Simulation summary

Compound, Case, Theory, Remark, Hirshfeld charge on the Rh in the product [e]
gas-phase OA reaction Rh(C₂H₄)(acac) + HBr → RhH(C₂H₄)(acac)Br, acac: acetylacetonate, ωB97X-D3(BJ), -, 0.42
oxidative addition Rh(CH₂CHCH₂)(CO)(g) + SiHCl₃(g) → RhH(CH₂CHCH₂)(SiCl₃)(CO)(g), -, ωB97X-D3(BJ), the bond is only partly broken in the product, 0.20
gas-phase oxidative addition Rh(EtCp) + HBr → RhH(EtCp)Br, -, ωB97X-D3(BJ), -, 0.28
the gas-phase oxidative addition RhCl3 + SiHCl3 → RhH(SiCl3)Cl3, -, ωB97X-D3(BJ), "a species has a lower, rearranged form; the bond is only partly broken in the product", 0.38